DFT results

## TaTiSi2 (R-3m), -3% biaxial strain in the (0001) plane, other dimensions held
PET-OMat-S (machine-learned potential) results
total energy per atom referenced to zero strain: 26.94 meV per atom
average in-plane stress (σ$_{xx}$ + σ$_{yy}$)/2 (tensile > 0): -9.266 GPa

## LiScS$_2$ (lithium scandium sulfide) (R$\bar{3}$m), biaxial ε$_∥$ = -2%, (0001) plane
r2SCAN results
total energy per atom referenced to zero strain: 7.509 meV per atom
average in-plane stress (σ$_{xx}$ + σ$_{yy}$)/2 (tensile > 0): -3.463 GPa

## BaTiO$_3$ (barium titanate) (Pm), biaxial ε$_∥$ = +1%, (001) plane
PBE results
total energy per atom referenced to zero strain: 1.621 meV per atom
average in-plane stress (σ$_{xx}$ + σ$_{yy}$)/2 (tensile > 0): 0.718 GPa

## ordered W$_{0.75}$Mo$_{0.25}$O$_3$ (P4), biaxial ε$_∥$ = -3%, (100) plane
PBEsol results
total energy per atom referenced to zero strain: 15.76 meV per atom
average in-plane stress (σ$_{xx}$ + σ$_{yy}$)/2 (tensile > 0): -6.932 GPa

## Ba$_2$ZrTiO$_6$ (barium zirconium titanium oxide) (Fm$\bar{3}$m), uniaxially strained by +1% along [110]
PET-OMat-S+D3(BJ) (machine-learned potential) results
total energy per atom referenced to zero strain: 1.065 meV per atom
uniaxial tensile stress (negative in compression): 2.449 GPa

## Cd$_2$Zn$_3$S$_3$Se$_2$ (R3m), biaxial ε$_∥$ = -1.6%, (0001) plane
SevenNet-0 (machine-learned potential) results
total energy per atom referenced to zero strain: 3.995 meV per atom
average in-plane stress (σ$_{xx}$ + σ$_{yy}$)/2 (tensile > 0): -1.694 GPa

## R8 germanium, biaxial ε$_∥$ = +0.8%, (0001) plane
MACE-MPA-0 (machine-learned potential) results
total energy per atom referenced to zero strain: 0.849 meV per atom
average in-plane stress (σ$_{xx}$ + σ$_{yy}$)/2 (tensile > 0): 0.770 GPa

## Ga$_2$NAs (R3m), uniaxially strained by -0.75% along [1$\bar{1}$00]
MACE-MPA-0 (machine-learned potential) results
total energy per atom referenced to zero strain: 0.226 meV per atom
uniaxial tensile stress (negative in compression): -0.556 GPa

## zinc blende ZnS, uniaxially strained by +1% along [110]
PET-MAD-S 1.6 (machine-learned potential) results
total energy per atom referenced to zero strain: 0.577 meV per atom
uniaxial tensile stress (negative in compression): 0.931 GPa

## intermetallic Fe$_3$Co$_2$Pt (P$\bar{3}$m1), [11$\bar{2}$0]–[0001] shear strain: +3.38%
PET-OMat-S (machine-learned potential) results
total energy per atom referenced to zero strain: 1.186 meV per atom
shear stress: 0.970 GPa

## intermetallic Mn$_2$Fe$_3$Ni$_5$ (P2/m), biaxial ε$_∥$ = -3%, (001) plane
PBE results
remark: doubtful
total energy per atom referenced to zero strain: 15.46 meV per atom

## rhombohedral antimony, biaxial ε$_∥$ = -1.5%, (0001) plane
PBE results
total energy per atom referenced to zero strain: 3.773 meV per atom
average in-plane stress (σ$_{xx}$ + σ$_{yy}$)/2 (tensile > 0): -1.199 GPa

## ordered GaTe$_{0.75}$S$_{0.25}$ (P3m1), biaxial ε$_∥$ = -1%, (0001) plane
PET-OMat-S+D3(BJ) (machine-learned potential) results
total energy per atom referenced to zero strain: 1.627 meV per atom
average in-plane stress (σ$_{xx}$ + σ$_{yy}$)/2 (tensile > 0): -0.954 GPa

## tetragonal SrC2 (I4/mmm), +3% uniaxial strain along [110], other dimensions held
r2SCAN results
total energy per atom referenced to zero strain: 4.800 meV per atom
uniaxial tensile stress (negative in compression): 2.528 GPa

## rhombohedral perovskite lanthanum gallate, biaxial ε$_∥$ = -1.2%, (0001) plane
PBE results
total energy per atom referenced to zero strain: 4.084 meV per atom
average in-plane stress (σ$_{xx}$ + σ$_{yy}$)/2 (tensile > 0): -4.279 GPa

## BaPbZr$_2$O$_6$ (barium lead zirconium oxide) (Pmm2), uniaxially strained by -2.4% along [100]
PBE results
total energy per atom referenced to zero strain: 5.743 meV per atom
uniaxial tensile stress (negative in compression): -4.981 GPa